Calculated properties

According to HSE, LaOs2Ga2C (space group P4/mmm, tetragonal) has an elastic constant C33 of 253.8 GPa, an elastic constant C44 of 93.00 GPa, a Poisson's ratio (Hill average) of 0.236, a longitudinal speed of sound in a polycrystal of 5.352 km/s, a transverse speed of sound in a polycrystal of 3.147 km/s and an elastic Debye temperature of 411.4 K.

According to HSE, SrPdCl6 (space group R-3, rhombohedral) has an elastic constant C33 of 40.80 GPa, an elastic constant C44 of 13.72 GPa, a transverse speed of sound in a polycrystal of 1.729 km/s and an elastic Debye temperature of 192.9 K.

According to GGA-PBEsol, V4AuAlSi2 (space group P-6m2, hexagonal) has an elastic constant C33 of 213.6 GPa, an elastic constant C44 of 91.81 GPa and a Poisson's ratio (Hill average) of 0.362.

According to GGA-PBEsol, Hf6CoS2 (space group P-62m, hexagonal) has an elastic constant C33 of 236.1 GPa, an elastic constant C44 of 95.65 GPa, a Poisson's ratio (Hill average) of 0.280, a longitudinal speed of sound in a polycrystal of 4.444 km/s, a transverse speed of sound in a polycrystal of 2.458 km/s and an elastic Debye temperature of 316.0 K.

According to r²SCAN, BaHfV2O8 (space group P-3m1) has an elastic constant C33 of 105.6 GPa, an elastic constant C44 of 30.13 GPa, a Poisson's ratio (Hill average) of 0.315, a longitudinal speed of sound in a polycrystal of 5.098 km/s, a transverse speed of sound in a polycrystal of 2.650 km/s and an elastic Debye temperature of 346.5 K.

According to r²SCAN, Zr2GeC MAX phase (space group P63/mmc, hexagonal) has an elastic constant C33 of 267.2 GPa, an elastic constant C44 of 101.7 GPa, a Poisson's ratio (Hill average) of 0.249, a longitudinal speed of sound in a polycrystal of 6.405 km/s, a transverse speed of sound in a polycrystal of 3.701 km/s and an elastic Debye temperature of 479.9 K.

At the HSE level, MnCN2 (space group P63/mmc) (remark: not the ground state) shows an elastic constant C33 of 329.3 GPa, an elastic constant C44 of 13.08 GPa, a largest spin moment on one atom of 4.485 μB and a Poisson's ratio (Hill average) of 0.361.

According to HSE, Ag3VSSe3 (space group R3m, rhombohedral) has an elastic constant C33 of 31.27 GPa, an elastic constant C44 of 11.45 GPa, a Poisson's ratio (Hill average) of 0.312, a longitudinal speed of sound in a polycrystal of 2.637 km/s, a transverse speed of sound in a polycrystal of 1.379 km/s and an elastic Debye temperature of 148.3 K.

At the vdW-DF level, Sr2AuO2I (space group R-3m, rhombohedral) shows an elastic constant C33 of 75.92 GPa, an elastic constant C44 of 13.46 GPa, a Poisson's ratio (Hill average) of 0.323, a longitudinal speed of sound in a polycrystal of 3.480 km/s, a transverse speed of sound in a polycrystal of 1.780 km/s and an elastic Debye temperature of 198.9 K.

According to r²SCAN, Pb4GeTe5 (space group R-3m, rhombohedral) has an elastic constant C33 of 68.44 GPa, an elastic constant C44 of 44.43 GPa, a Poisson's ratio (Hill average) of 0.230, a longitudinal speed of sound in a polycrystal of 3.263 km/s, a transverse speed of sound in a polycrystal of 1.933 km/s and an elastic Debye temperature of 198.3 K.

At the GGA-PBEsol level, ScRh4Al3 (space group R-3m, rhombohedral) shows an elastic constant C33 of 329.4 GPa, an elastic constant C44 of 95.25 GPa, a Poisson's ratio (Hill average) of 0.286, a longitudinal speed of sound in a polycrystal of 6.350 km/s, a transverse speed of sound in a polycrystal of 3.479 km/s and an elastic Debye temperature of 480.9 K.

According to vdW-DF-cx, La2CI2 (space group P-3m1) has an elastic constant C33 of 43.00 GPa, an elastic constant C44 of 10.68 GPa and a Poisson's ratio (Hill average) of 0.267.